Calculated properties

We ran PBEsol on Mn3SeTe2 in P-3m1 and found that its unit cell dimension a is 3.875 angstrom and its unit cell dimension c is 9.514 angstrom.

When Ag substituting for Mg (site 2 of 2) in Mg4GeSiO8 in P3m1 (25% Ag) is calculated with PBE, the unit cell dimension a is 6.253 angstrom, the unit cell dimension c is 4.916 angstrom, the average distance from the impurity site to the 6 nearest atoms is 2.385 angstrom and the ΔV/V (per-atom volumes) is 7.137 %.

We ran PBEsol on Zn substituting for Cd in CdAl2S4 in I41/amd (1 in 4) and found that its unit cell dimension a is 7.201 angstrom, its unit cell dimension c is 10.19 angstrom, its average distance from the impurity site to the 4 nearest atoms is 2.346 angstrom and its ΔV/V (per-atom volumes) is -1.970 %.

When In7GaAsSb7 in P1 is calculated with PBEsol, the unit cell dimension a is 4.542 angstrom, the b is 7.855 angstrom and the unit cell dimension c is 15.01 angstrom.